huanzalaite (magnesium tungstate), Cu_Mg, 25% Cu | mTASK | total spin moment per cell 1 μB | largest local magnetic moment (spin contribution) 0.733 μB
cubic TaSn [#198], (001) face, 8.1 Å film | r2SCAN | computed energy band gap 0.00 eV
Mg2Sc3Pd4, (0001) film, about 9 Å thick (on the ordered crystal's own axes) | r2SCAN | vacuum work function 2.79 eV
orthorhombic Ag2In3Bi [#42], V_Bi⁰, 36-atom cell | PBEsol | electronic density of states near the Fermi level (within about 0.4 eV) 0.404 states/eV per atom